Computed values

## ScBi₂K₃Se₆ (C2/m)
r²SCAN+rVV10 shifted to the HSE06 gap results
refractive index at 589 nm normal to the ab plane: 2.79
refractive index at 589 nm for light polarized along a: 3.43
n (E ∥ b, λ = 589 nm): 3.43

## Tb₃Si₂O₆Cl₅ (C2/m)
r²SCAN shifted to the HSE06 gap results
refractive index at 589 nm for light polarized at 7° to a: 1.73
index of refraction at 589 nm almost perpendicular to the ab-plane: 1.74
n (E ∥ b, λ = 589 nm): 1.79